Relaxed structures from a DFT study of these cases:
- solid Li(hmds)(C5H13NO) (C5H13NO has SMILES COCCN(C)C); molecular crystal, an ordered model of a disordered crystal
- gaseous Li(hmds)(C5H13NO) (C5H13NO has SMILES COCCN(C)C); an ordered model of a disordered crystal

They can include metastable forms, forms that only their symmetry keeps from distorting, and reference structures, such as a clean host or a free molecule. Many lattices were held, and may come from another functional.

The crystal (LiSi2C11H31N2O), relaxed in rev-vdW-DF2 with the lattice free:
{"group": "P2_1/c", "cell": {"a": 9.082, "b": 12.757, "c": 16.779, "beta": 111.55}, "sites": [["C", "4e", 0.0764, 0.1464, 0.7981], ["C", "4e", 0.1109, 0.6391, 0.1097], ["C", "4e", 0.1402, 0.0386, 0.2272], ["C", "4e", 0.1404, 0.6484, 0.5323], ["C", "4e", 0.1945, 0.6158, 0.8729], ["C", "4e", 0.2644, 0.1794, 0.6471], ["C", "4e", 0.3047, 0.2418, 0.0243], ["C", "4e", 0.3424, 0.1321, 0.0612], ["C", "4e", 0.3467, 0.0733, 0.5528], ["C", "4e", 0.4325, 0.7181, 0.1222], ["C", "4e", 0.4429, 0.5293, 0.3463], ["H", "4e", 0.002, 0.1543, 0.3818], ["H", "4e", 0.0381, 0.6059, 0.5372], ["H", "4e", 0.0623, 0.0833, 0.2522], ["H", "4e", 0.0838, 0.6061, 0.045], ["H", "4e", 0.0959, 0.2293, 0.7859], ["H", "4e", 0.0969, 0.0516, 0.1572], ["H", "4e", 0.0988, 0.692, 0.4712], ["H", "4e", 0.1131, 0.5692, 0.8941], ["H", "4e", 0.1209, 0.1346, 0.8681], ["H", "4e", 0.1371, 0.1635, 0.6106], ["H", "4e", 0.1494, 0.0977, 0.7728], ["H", "4e", 0.1729, 0.5777, 0.1564], ["H", "4e", 0.1757, 0.2474, 0.9869], ["H", "4e", 0.1897, 0.6976, 0.8936], ["H", "4e", 0.2225, 0.0512, 0.5152], ["H", "4e", 0.2252, 0.5887, 0.5282], ["H", "4e", 0.2603, 0.0722, 0.2558], ["H", "4e", 0.2647, 0.1071, 0.0953], ["H", "4e", 0.2746, 0.2442, 0.1792], ["H", "4e", 0.3106, 0.1191, 0.6969], ["H", "4e", 0.315, 0.5855, 0.9082], ["H", "4e", 0.3213, 0.5383, 0.3001], ["H", "4e", 0.3273, 0.0753, 0.0089], ["H", "4e", 0.3668, 0.2442, 0.4799], ["H", "4e", 0.3977, 0.0143, 0.6033], ["H", "4e", 0.4133, 0.0726, 0.5096], ["H", "4e", 0.4135, 0.6809, 0.0598], ["H", "4e", 0.4432, 0.024, 0.8983], ["H", "4e", 0.4801, 0.5041, 0.6853], ["H", "4e", 0.4851, 0.2157, 0.8694], ["H", "4e", 0.4925, 0.6601, 0.1727], ["Li", "4e", 0.4235, 0.7314, 0.8272], ["N", "4e", 0.2679, 0.6803, 0.7243], ["N", "4e", 0.3576, 0.1774, 0.5917], ["O", "4e", 0.4957, 0.6317, 0.3799], ["Si", "4e", 0.1396, 0.6065, 0.7524], ["Si", "4e", 0.2375, 0.7375, 0.6286]]}

A free molecule (11 C, 31 H, 1 Li, 2 N, 1 O and 2 Si atoms), relaxed in rev-vdW-DF2:
48
pbc="F F F"
H -1.494 -2.25 -1.278
H -1.036 -1.751 -2.941
H -2.777 -1.942 -2.511
H -3.077 0.455 -3.18
H -1.322 0.621 -3.484
H 0.11 3.407 -2.704
H 0.445 1.643 -2.664
H 1.098 2.687 -1.388
H -1.343 4.39 -0.911
H -0.304 3.59 0.314
H -2.061 3.277 0.301
H -2.303 2.825 -2.812
H -3.032 2.07 -1.366
H 1.293 -0.856 -2.308
H 2.992 -1.351 -2.163
H 2.509 0.291 -1.682
H 0.711 -3.478 -0.668
H 1.41 -3.695 0.949
H 2.46 -3.76 -0.488
H 3.742 -0.082 1.154
H 3.418 -1.574 2.063
H 4.336 -1.649 0.541
H 0.546 -2.733 3.262
H -1.062 -2.774 2.508
H -0.854 -2.062 4.131
H 2.005 0.01 3.687
H 0.552 0.57 4.552
H 1.208 1.515 3.188
H -1.615 1.483 1.943
H -2.2 0.476 3.273
H -2.452 -0.065 1.605
Li -0.669 0.429 -0.268
N 0.55 -0.542 0.757
O -1.824 -0.28 -1.675
C -1.785 -1.636 -2.138
C -2.104 0.677 -2.702
C 0.231 2.523 -2.043
C -1.182 3.454 -0.335
C -2.157 2.042 -2.036
C 2.195 -0.766 -1.675
C 1.591 -3.249 -0.042
C 3.492 -1.15 1.047
C -0.391 -2.165 3.135
C 1.023 0.493 3.557
C -1.73 0.435 2.276
N -0.962 2.301 -1.215
Si 1.866 -1.374 0.097
Si -0.052 -0.479 2.336

A free molecule (11 C, 31 H, 1 Li, 2 N, 1 O and 2 Si atoms), relaxed in rev-vdW-DF2:
48
pbc="F F F"
H -1.581 2.033 -1.389
H -0.331 2.351 -2.64
H -0.954 3.71 -1.631
H 1.42 4.087 -0.907
H 1.965 2.655 -1.83
H 3.215 -0.611 -0.305
H 4.287 0.81 -0.548
H 2.769 0.63 -1.491
H 4.119 1.204 1.925
H 3.025 -0.212 2.037
H 2.484 1.376 2.645
H 3.457 3.041 0.146
H 2.032 3.091 1.223
H -3.474 -1.409 -1.627
H -2.704 -1.713 -3.204
H -2.644 -0.089 -2.476
H -1.836 -3.849 -0.583
H -0.062 -3.856 -0.691
H -1.048 -4.005 -2.171
H 0.495 -0.096 -2.729
H 1.393 -1.542 -2.193
H 0.257 -1.649 -3.557
H -3.872 -0.646 2.532
H -3.899 -1.472 0.956
H -3.687 0.29 1.024
H -1.637 -3.363 2
H -1.698 -2.481 3.546
H -0.15 -2.671 2.678
H 0.212 0.388 2.906
H -1.373 0.536 3.675
H -1.015 1.513 2.241
Li 0.445 0.631 0.276
N -0.756 -0.786 0.099
O 0.285 2.35 -0.638
C -0.7 2.636 -1.639
C 1.546 2.989 -0.861
C 3.231 0.469 -0.507
C 3.062 0.872 1.858
C 2.44 2.622 0.313
C -2.597 -1.168 -2.251
C -0.981 -3.506 -1.19
C 0.419 -1.186 -2.569
C -3.422 -0.656 1.525
C -1.231 -2.496 2.546
C -0.866 0.516 2.696
N 2.478 1.168 0.544
Si -0.983 -1.617 -1.356
Si -1.542 -0.89 1.591
